DFT results

## gaseous AuMe(N2), name: (dinitrogen)(methyl)gold
ωB97M-V//ωB97X-D3(BJ) results
N(2p) character of the attached electron's orbital at the anion's equilibrium geometry: 82 %
Au(6s) character of the attached electron's orbital at the anion's equilibrium geometry: 6 %
C(2p) character of the attached electron's orbital at the anion's equilibrium geometry: 5 %
excess-electron orbital weight outside the occupied free-atom shells (relaxed anion): 5 %
RMS radius of the excess-electron orbital in the relaxed anion: 1.9 Å

## gaseous NCl, name: nitrogen monochloride
ωB97M-V//ωB97X-D3(BJ) results
remark: the ion is at best metastable
N(2p) character of the attached electron's orbital at the anion's equilibrium geometry: 85 %
Cl(3p) character of the attached electron's orbital at the anion's equilibrium geometry: 12 %
RMS radius of the excess-electron orbital in the relaxed anion: 1.4 Å

## gaseous hmds, name: bis(trimethylsilyl)aminyl radical
ωB97M-V//ωB97X-D3(BJ) results
N(2p) character of the attached electron's orbital at the anion's equilibrium geometry: 74 %
C(2p) character of the attached electron's orbital at the anion's equilibrium geometry: 15 %
C(2s) character of the attached electron's orbital at the anion's equilibrium geometry: 4 %
RMS radius of the excess-electron orbital in the relaxed anion: 1.7 Å

## gaseous Ir(CO)2(NO), name: dicarbonyl(nitrosyl)iridium
ωB97M-V//ωB97X-D3(BJ) results
N(2p) character of the attached electron's orbital at the anion's equilibrium geometry: 38 %
O(2p) character of the attached electron's orbital at the anion's equilibrium geometry: 35 %
C(2p) character of the attached electron's orbital at the anion's equilibrium geometry: 19 %
excess-electron orbital weight outside the occupied free-atom shells (relaxed anion): 6 %
RMS radius of the excess-electron orbital in the relaxed anion: 2.2 Å

## gaseous Rh(CO)(NO), name: carbonyl(nitrosyl)rhodium
ωB97M-V//ωB97X-D3(BJ) results
remark: spin-contaminated
N(2p) character of the attached electron's orbital at the anion's equilibrium geometry: 36 %
Rh(4d) character of the attached electron's orbital at the anion's equilibrium geometry: 32 %
O(2p) character of the attached electron's orbital at the anion's equilibrium geometry: 19 %
C(2p) character of the attached electron's orbital at the anion's equilibrium geometry: 8 %
excess-electron orbital weight outside the occupied free-atom shells (relaxed anion): 5 %
RMS radius of the excess-electron orbital in the relaxed anion: 1.9 Å

## gaseous Ni(CO)(N2), name: carbonyl(dinitrogen)nickel
ωB97M-V//ωB97X-D3(BJ) results
N(2p) character of the attached electron's orbital at the anion's equilibrium geometry: 56 %
C(2p) character of the attached electron's orbital at the anion's equilibrium geometry: 23 %
O(2p) character of the attached electron's orbital at the anion's equilibrium geometry: 8 %
excess-electron orbital weight outside the occupied free-atom shells (relaxed anion): 14 %
RMS radius of the excess-electron orbital in the relaxed anion: 2.4 Å